Task: estimate the hybrid DFT (HSE06) result for the silicon-tungsten pair (Si(Hf)–W(Hf)) in m-HfO₂ (charge -1, spin 1/2, about C1 symmetry, nucleus: W with 7 O at 2.04 to 2.18 Å, part of the defect and with the most spin) (remark: transition-metal guests' couplings missed their lab check; may be spin-contaminated; much of the isotropic part may be the PAW potential's error; the PAW potential made test molecules' isotropic parts too large; the orbital term is left out, and may be large; the isotropic part lacks core polarization; in a test radical the isotropic part was over 25% off the all-electron value).
Answer: principal ¹⁸³W hyperfine value (smallest in size) -324 MHz, principal ¹⁸³W hyperfine value (middle in size) -359 MHz and principal ¹⁸³W hyperfine value (largest in size) -397 MHz